6-layer MoS2 (stacking AbA/CaC/AbA/CaC/AbA/BcB), registry given bottom first, anions in caps / r2SCAN+rVV10 (remark: not checked against measurements) / fraction of the VBM state localized on layer 6 from the bottom 7 % / E_CBM(K) − E_vac (top side) -4.499 eV / share of the CBM partial charge density in layer 1 from the bottom 0.00 % / share of the CBM partial charge density in layer 2 from the bottom 50 % / share of the CBM partial charge density in layer 3 from the bottom 0.00 % / share of the CBM partial charge density in layer 4 from the bottom 50 %